DFT results

Crystal; Symmetry; Theory; Near-Fermi-level density of states (DOS, window half-width ≈ 0.2 eV) [states/eV per atom]
tetragonal LaOSn; P4/nmm, tetragonal; DFT (PBEsol); 0.235